| Compound | Case | Theory | Mean distance from N to 4 Al neighbours (for the defect's N) [Å] | Mean distance from F to 2 Al neighbours (for the defect's F) [Å] | Net spin moment [μB] |
|---|---|---|---|---|---|
| sapphire (Al2O3) | (N_O–F_O) defect complex, charge 0, C1 symmetry | r²SCAN | 1.860 | 1.891 | 0 |